compound & symmetry & theory & volume-specific absorption cross-section σ_abs/V of a small sphere in H₂O (400–700 nm) [μm²/μm³] & volume-specific absorption cross-section σ_abs/V of a small sphere in H₂O (700–1350 nm) [μm²/μm³] \\
\hline
cubic Sr2GaTcO6 & Fm-3m, #225 & r²SCAN & 1.5 & 1.4 \\
La3TiSb5 & P63/mcm & r2SCAN+rVV10 & 13 & 4.6 \\
Sc2CoSn6 & Cmmm & r²SCAN & 12 & 4.9 \\
monoclinic BaBiAs & C2/m, #12 & r2SCAN+rVV10 & 14 & 6.4 \\
LaAu3Al4 & P4/mmm & r²SCAN & 21 & 4.8 \\
Sr2CoCuN & P4/mmm & r²SCAN & 22 & 10 \\
tetragonal Rh2HfAl & P4/mmm, #123 & r²SCAN & 15 & 5.9 \\
orthorhombic Sc2Mg3Ni2 & Cmmm, #65 & r²SCAN & 16 & 4.3 \\